Computed values

[r²SCAN] Zn₆Y₂Ge₃ in P6̄2m, (101̄0) surface, 19.4 Å thick: workfunction = 3.80 eV
[r²SCAN] Ir₃Nb₂Mg in P4/mmm, (101) surface, 11.3 Å thick: workfunction = 4.12 eV